Task: estimate the harmonic transition-state theory on optB88-vdW//rev-vdW-DF2 result for metal–ligand bond scission on Ir(211) (Ir(cyclo[CCHCHCHCH])(cod)* → Ir(cod)* + cyclo[CCHCHCHCH]*) (cod: 1,5-cyclooctadiene) (remark: the same calculation in rev-vdW-DF2 missed its lab check on barriers; no saddle, and the path may rise further).
Answer: log10 of the forward rate constant in s⁻¹ (200 °C) 6.5, log10 of the forward rate constant in s⁻¹ (300 °C) 7.6, log10 of the forward rate constant in s⁻¹ (400 °C) 8.4 and log10 of the backward rate constant in s⁻¹ (300 °C, per site at unit coverages) 4.9

Task: estimate the harmonic transition-state theory on rev-vdW-DF2 result for the reaction CH3C(CH2)C(CH3)CH3* → dmbd* + H* on Ru(10-11) (dmbd: 2,3-dimethylbutadiene) (remark: this method missed its lab check on barriers).
Answer: log10 of the forward rate constant in s⁻¹ (200 °C) 12.1, log10 of the forward rate constant in s⁻¹ (300 °C) 12.1, log10 of the forward rate constant in s⁻¹ (400 °C) 12.1 and log10 of the backward rate constant in s⁻¹ (300 °C, per site at unit coverages) 6.1

Q: What does harmonic transition-state theory on r2SCAN+rVV10//rev-vdW-DF2 give for the reaction CHCHCHC* → CHCHC* + CH* on Ru/Si-terminated CsCl-type RuSi(110) (remark: the same calculation in rev-vdW-DF2 missed its lab check on barriers)?
A: The log10 of the forward rate constant in s⁻¹ (200 °C) is -3.2, the log10 of the forward rate constant in s⁻¹ (300 °C) is -0.3, the log10 of the forward rate constant in s⁻¹ (400 °C) is 1.7 and the log10 of the backward rate constant in s⁻¹ (300 °C, per site at unit coverages) is 2.5.

Task: estimate the harmonic transition-state theory on RPBE//rev-vdW-DF2 result for the reaction CHNH2* → CHNH* + H* on Al/Ni-terminated NiAl(110).
Answer: log10 of the forward rate constant in s⁻¹ (200 °C) 3.8, log10 of the forward rate constant in s⁻¹ (300 °C) 5.5, log10 of the forward rate constant in s⁻¹ (400 °C) 6.7 and log10 of the backward rate constant in s⁻¹ (300 °C, per site at unit coverages) 2.8

Q: What does harmonic transition-state theory on rev-vdW-DF2 give for the reaction TiCpCl3* + SiH3* → TiCpCl2* + SiH3Cl* on Si-terminated TiSi(210) (axes b < c < a) (remark: this method missed its lab check on barriers)?
A: The log10 of the forward rate constant in s⁻¹ (200 °C, per site at unit coverages) is 9.9, the log10 of the forward rate constant in s⁻¹ (300 °C, per site at unit coverages) is 10.3, the log10 of the forward rate constant in s⁻¹ (400 °C, per site at unit coverages) is 10.6 and the log10 of the backward rate constant in s⁻¹ (300 °C, per site at unit coverages) is 8.0.

Task: estimate the harmonic transition-state theory on rev-vdW-DF2 result for hydrogen transfer from adsorbed hfac to the Cu(111) surface to form CF3C(O)CC(CF3)O* + H* (hfac: hexafluoroacetylacetonate) (remark: this method missed its lab check on barriers).
Answer: log10 of the forward rate constant in s⁻¹ (200 °C) 1.7, log10 of the forward rate constant in s⁻¹ (300 °C) 3.6, log10 of the forward rate constant in s⁻¹ (400 °C) 4.9 and log10 of the backward rate constant in s⁻¹ (300 °C, per site at unit coverages) 6.7

Q: What does harmonic transition-state theory on RPBE//rev-vdW-DF2 give for Al(CH3)3Br* → Al(CH3)2Br* + CH3* on W(110) (remark: a bond is so stretched that an adsorbate may be little more than its pieces; a reactant or product has no intact minimum)?
A: The log10 of the forward rate constant in s⁻¹ (200 °C) is 12.4, the log10 of the forward rate constant in s⁻¹ (300 °C) is 12.5 and the log10 of the forward rate constant in s⁻¹ (400 °C) is 12.5.

Q: What does harmonic transition-state theory on optB88-vdW//rev-vdW-DF2 give for the reaction CH2* + O* → CH* + OH* on the Rh(211) surface (remark: the same calculation in rev-vdW-DF2 missed its lab check on barriers)?
A: The log10 of the forward rate constant in s⁻¹ (200 °C, per site at unit coverages) is 2.4, the log10 of the forward rate constant in s⁻¹ (300 °C, per site at unit coverages) is 4.1, the log10 of the forward rate constant in s⁻¹ (400 °C, per site at unit coverages) is 5.3 and the log10 of the backward rate constant in s⁻¹ (300 °C, per site at unit coverages) is -0.3.

Task: estimate the harmonic transition-state theory on r2SCAN+rVV10//rev-vdW-DF2 result for the reaction cyclo[C(C)CHCHCHCH]* → CHCHCHCHCC* on Mo(110) (remark: the same calculation in rev-vdW-DF2 missed its lab check on barriers).
Answer: log10 of the forward rate constant in s⁻¹ (200 °C) 8.9, log10 of the forward rate constant in s⁻¹ (300 °C) 9.6, log10 of the forward rate constant in s⁻¹ (400 °C) 10.1 and log10 of the backward rate constant in s⁻¹ (300 °C) 3.4

Q: What does harmonic transition-state theory on rev-vdW-DF2 give for the reaction of adsorbed Al(C2H5)3 with adsorbed TiBr4 to give adsorbed Al(C2H5)3Br and adsorbed TiBr3 on Al-terminated γ-TiAl(110) (remark: this method missed its lab check on barriers; the saddle is only one stage's, and another may be higher; DFT didn't follow the whole path)?
A: The log10 of the forward rate constant in s⁻¹ (200 °C, per site at unit coverages) is 7.5, the log10 of the forward rate constant in s⁻¹ (300 °C, per site at unit coverages) is 8.7, the log10 of the forward rate constant in s⁻¹ (400 °C, per site at unit coverages) is 9.5 and the log10 of the backward rate constant in s⁻¹ (300 °C, per site at unit coverages) is 10.3.

Q: What does harmonic transition-state theory on optB88-vdW//rev-vdW-DF2 give for the reaction Al(C2H5)(acac)* → Al(acac)* + C2H5* on Al-terminated RuAl(100) (acac: acetylacetonate) (remark: the same calculation in rev-vdW-DF2 missed its lab check on barriers)?
A: The log10 of the forward rate constant in s⁻¹ (200 °C) is -3.0, the log10 of the forward rate constant in s⁻¹ (300 °C) is -0.3, the log10 of the forward rate constant in s⁻¹ (400 °C) is 1.6 and the log10 of the backward rate constant in s⁻¹ (300 °C, per site at unit coverages) is 4.6.

Q: What does harmonic transition-state theory on optB88-vdW//rev-vdW-DF2 give for the reaction CH3CHCH2* → CH3CCH2* + H* on Mo/N-terminated β-Mo2N(001) (remark: the same calculation in rev-vdW-DF2 missed its lab check on barriers)?
A: The log10 of the forward rate constant in s⁻¹ (200 °C) is 9.0, the log10 of the forward rate constant in s⁻¹ (300 °C) is 9.7, the log10 of the forward rate constant in s⁻¹ (400 °C) is 10.3, the log10 of the backward rate constant in s⁻¹ (300 °C, per site at unit coverages) is 7.7 and the log10 of the reaction probability per collision from the gas (300 °C) is 0.0.

Q: What does harmonic transition-state theory on RPBE//rev-vdW-DF2 give for loss of one I atom from adsorbed SiClI3 to the surface, forming SiClI2* and I*, on Si-terminated Mo3Si(110) (remark: the barrier may be too low, as DFT didn't follow the whole path)?
A: The log10 of the forward rate constant in s⁻¹ (200 °C) is 10.5, the log10 of the forward rate constant in s⁻¹ (300 °C) is 10.9, the log10 of the forward rate constant in s⁻¹ (400 °C) is 11.1, the log10 of the backward rate constant in s⁻¹ (300 °C, per site at unit coverages) is 4.6 and the log10 of the reaction probability per collision from the gas (300 °C) is -0.2.

Task: estimate the harmonic transition-state theory on optB88-vdW//rev-vdW-DF2 result for the dissociation of SiHCl* into SiH* and Cl* on Si-terminated hexagonal MoSi2(10-11) (remark: the same calculation in rev-vdW-DF2 missed its lab check on barriers; the saddle has no imaginary mode on a rigid slab; the surface itself rearranges).
Answer: log10 of the forward rate constant in s⁻¹ (200 °C) 10.7, log10 of the forward rate constant in s⁻¹ (300 °C) 11.0, log10 of the forward rate constant in s⁻¹ (400 °C) 11.2 and log10 of the backward rate constant in s⁻¹ (300 °C, per site at unit coverages) 7.7

Q: What does harmonic transition-state theory on RPBE//rev-vdW-DF2 give for the reaction BN* → B* + N* on Si-terminated tetragonal WSi2(112) (remark: the surface itself rearranges)?
A: The log10 of the forward rate constant in s⁻¹ (200 °C) is -1.2, the log10 of the forward rate constant in s⁻¹ (300 °C) is 1.3 and the log10 of the forward rate constant in s⁻¹ (400 °C) is 3.0.

Q: What does harmonic transition-state theory on RPBE//rev-vdW-DF2 give for the reaction CH2NC* + O* → CHNC* + OH* on the Ni(111) surface?
A: The log10 of the forward rate constant in s⁻¹ (200 °C, per site at unit coverages) is -6.2, the log10 of the forward rate constant in s⁻¹ (300 °C, per site at unit coverages) is -3.0, the log10 of the forward rate constant in s⁻¹ (400 °C, per site at unit coverages) is -0.8 and the log10 of the backward rate constant in s⁻¹ (300 °C, per site at unit coverages) is 4.4.

Q: What does harmonic transition-state theory on optB88-vdW//rev-vdW-DF2 give for cyclo[CH(SiH)CHCHCHCH](ads) → Cp(ads) + SiH(ads) on the Si-terminated (111) surface of C54-TiSi2 (remark: the same calculation in rev-vdW-DF2 missed its lab check on barriers)?
A: The log10 of the forward rate constant in s⁻¹ (200 °C) is 6.1, the log10 of the forward rate constant in s⁻¹ (300 °C) is 7.2 and the log10 of the forward rate constant in s⁻¹ (400 °C) is 8.0.

Task: estimate the harmonic transition-state theory on optB88-vdW//rev-vdW-DF2 result for the elementary step CH3CH(CH2)CH3* → CH3C(CH2)CH3* + H* at the Al/Co-terminated (110) surface of CoAl (remark: the same calculation in rev-vdW-DF2 missed its lab check on barriers).
Answer: log10 of the forward rate constant in s⁻¹ (200 °C) 10.3, log10 of the forward rate constant in s⁻¹ (300 °C) 10.6, log10 of the forward rate constant in s⁻¹ (400 °C) 10.8 and log10 of the backward rate constant in s⁻¹ (300 °C, per site at unit coverages) 5.7

Task: estimate the harmonic transition-state theory on r2SCAN+rVV10//rev-vdW-DF2 result for cyclo[C(CH2CH3)(SiH3)CHCHCHCH]* decomposition to (EtCp)* and SiH3* over Ni-terminated δ-Ni2Si(100) (indexed with b < a < c) (remark: the same calculation in rev-vdW-DF2 missed its lab check on barriers; it probably has a faster way to split).
Answer: log10 of the forward rate constant in s⁻¹ (200 °C) 1.6, log10 of the forward rate constant in s⁻¹ (300 °C) 3.9, log10 of the forward rate constant in s⁻¹ (400 °C) 5.4, log10 of the backward rate constant in s⁻¹ (300 °C, per site at unit coverages) -3.9 and log10 of the reaction probability per collision from the gas (300 °C) 0.0

Q: What does harmonic transition-state theory on RPBE//rev-vdW-DF2 give for CH3CH(CH3)NC(CH3)(O)NC(CH3)CH3* → CH3CH(CH3)NC(CH3)O* + CH3C(CH3)N* on Co(0001)?
A: The log10 of the forward rate constant in s⁻¹ (200 °C) is 4.8, the log10 of the forward rate constant in s⁻¹ (300 °C) is 6.0, the log10 of the forward rate constant in s⁻¹ (400 °C) is 6.9 and the log10 of the backward rate constant in s⁻¹ (300 °C, per site at unit coverages) is -12.2.

Q: What does harmonic transition-state theory on optB88-vdW//rev-vdW-DF2 give for the reaction AlH2Cl* → AlH2* + Cl* on Al/Sc-terminated Al3Sc(111) (remark: the same calculation in rev-vdW-DF2 missed its lab check on barriers; the saddle has no imaginary mode on a rigid slab)?
A: The log10 of the forward rate constant in s⁻¹ (200 °C) is 12.1, the log10 of the forward rate constant in s⁻¹ (300 °C) is 12.2, the log10 of the forward rate constant in s⁻¹ (400 °C) is 12.2, the log10 of the backward rate constant in s⁻¹ (300 °C, per site at unit coverages) is 9.1 and the log10 of the reaction probability per collision from the gas (300 °C) is 0.0.

Task: estimate the harmonic transition-state theory on RPBE//rev-vdW-DF2 result for the reaction cyclo[CH(SiH3)CHCHCHCH]* → (Cp)* + SiH3* on Co/Si-terminated CoSi2(110) (remark: it probably has a faster way to split).
Answer: log10 of the forward rate constant in s⁻¹ (200 °C) -11.8, log10 of the forward rate constant in s⁻¹ (300 °C) -7.6, log10 of the forward rate constant in s⁻¹ (400 °C) -4.7, log10 of the backward rate constant in s⁻¹ (300 °C, per site at unit coverages) -11.4 and log10 of the reaction probability per collision from the gas (300 °C) -25.2

Q: What does harmonic transition-state theory on optB88-vdW//rev-vdW-DF2 give for the surface reaction Ti(N(CH3)2)3(ads) → Ti(N(CH3)2)2(ads) + N(CH3)2(ads) on Al3Ti(110) with Al termination (remark: the same calculation in rev-vdW-DF2 missed its lab check on barriers; the program warned about an electronic state)?
A: The log10 of the forward rate constant in s⁻¹ (200 °C) is 1.7, the log10 of the forward rate constant in s⁻¹ (300 °C) is 3.5, the log10 of the forward rate constant in s⁻¹ (400 °C) is 4.8 and the log10 of the backward rate constant in s⁻¹ (300 °C, per site at unit coverages) is 1.9.

Q: What does harmonic transition-state theory on rev-vdW-DF2 give for H loss from cyclic CH(SiH2)CHCHCHCH* to cyclic CH(SiH)CHCHCHCH* and adsorbed H on Si-terminated NiSi2(111) (remark: this method missed its lab check on barriers; the saddle has no imaginary mode on a rigid slab; the barrier may be too low, as DFT didn't follow the whole path)?
A: The log10 of the forward rate constant in s⁻¹ (200 °C) is 3.5, the log10 of the forward rate constant in s⁻¹ (300 °C) is 5.1, the log10 of the forward rate constant in s⁻¹ (400 °C) is 6.2 and the log10 of the backward rate constant in s⁻¹ (300 °C, per site at unit coverages) is 5.2.